According to RPBE, Mg$_3$CdO$_4$ [P$\bar{4}$3m] (remark: doubtful) has a harmonic mean of the directional hole effective masses of 1.570 m₀.

According to GLLB-SC, ZnSiN$_2$ [R3m] has a harmonic mean of the directional hole effective masses of 0.864 m₀.

At the r²SCAN+D3(BJ) level, ZnCd$_3$Te$_3$Se [R3m] shows a harmonic mean of the directional hole effective masses of 0.247 m₀ and an excess enthalpy over a mechanical mixture of P$\bar{4}$3m ZnCd$_3$Te$_4$ and P$\bar{4}$3m ZnCd$_3$Se$_4$ of 11.94 meV per atom.

At the GLLB-SC level, HgZn$_7$S$_8$ [Pm] shows a harmonic mean of the directional hole effective masses of 0.560 m₀.

According to PBEsol, an atomically thin sheet of Mo$_4$S$_6$TeSe (remark: doubtful) has a harmonic mean of the directional hole effective masses of 0.642 m₀.

At the PBE+D3(BJ) level, a sheet of SnPtS2SeTe [Pm] (1 layer) (remark: doubtful: the gap is so narrow that the bands may be inverted) shows a harmonic mean of the directional hole effective masses of 0.264 m₀.

According to PBE, Cs$_6$TeSF$_2$ [Fm$\bar{3}$m] has a harmonic mean of the directional hole effective masses of 1.059 m₀, a Voigt–Reuss–Hill shear modulus of 8.64 GPa, an E$_{Hill}$ of 21.95 GPa and a Γ-point frequency of the computational cell's topmost phonon branch of 200.7 1/cm.

At the PBE level, Cs3SbAsI9 [P3m1] (remark: doubtful) shows a harmonic mean of the directional hole effective masses of 1.423 m₀.

According to PW91, an atomically thin sheet of WMoSeTe$_3$ [C2/m] (thickness 1 layer) has a harmonic mean of the directional hole effective masses of 0.568 m₀.

According to PBEsol, GaAl$_3$Sb$_3$As [Pm] has a harmonic mean of the directional hole effective masses of 0.178 m₀, a Voigt–Reuss–Hill shear modulus of 30.65 GPa, an E$_{Hill}$ of 77.95 GPa, a Γ-point frequency of the computational cell's topmost phonon branch of 332.0 1/cm, an excess enthalpy over a mechanical mixture of Pm GaAl$_3$Sb$_4$ and Pm GaAl$_3$As$_4$ of 19.59 meV per atom and an isotropic Poisson ratio (VRH) of 0.272.

At the revPBE level, Ti2N2ClBr [R3m] shows a harmonic mean of the directional hole effective masses of 0.984 m₀.

According to r²SCAN+D3(BJ), a sheet of ZnSn3O4 [I4mm] (2 layers) has a harmonic mean of the directional hole effective masses of 0.989 m₀.